Computed values

- titanite-type CaGe2O5 (C2/c), biaxial ε_∥ = -2%, (001) plane: DFT-PBEsol E_strained − E_unstrained 7.456 meV per atom, mean in-plane stress σ_∥ (positive = tensile) -5.382 GPa